r²SCAN molecular dynamics predicts that the recoil ejection of NH2 from the surface of AlN(0001) with NH2 on three in four of the top Al atoms and NH3 on the rest (kick along the outward normal to the group NH2 as a whole, which has 1 N-Al bond to the surface and whose N lies 0.57 Å below the highest atom, 1.00 nm² cell at 0 K, one trajectory after a recoil of 5.31 eV) has a kinetic energy of NH2 along the surface normal at t = 75.41 fs of 0.75 eV and a kinetic energy of NH2 along the surface normal at t = 93.41 fs of 0.62 eV.